Calculated properties

* Na2FeGeS4 (C2), spins parallel: LDA+U net magnetization 0.50 μ_B/atom
* LaMnAl6 (P4/mmm, #123): PBEsol net magnetization 0.30 μ_B/atom
* Fe3Sn2Ge (P6/mmm), spins parallel: PBEsol (remark: doubtful) net magnetization 0.76 μ_B/atom
* Ba2IrCrO6 (Fm-3m, #225): r2SCAN net magnetization 0.10 μ_B/atom
* Co4RuAl3 (P4mm): r2SCAN+SOC net magnetization 0.74 μ_B/atom
* C16Co2F24Se8 (P-1): LDA net magnetization 0.00 μ_B/atom
* ScIrCoGe (F-43m, #216), 20 GPa: r2SCAN net magnetization 0.25 μ_B/atom
* Ir7Ni3 (C2/m): PBEsol (remark: doubtful) net magnetization 0.10 μ_B/atom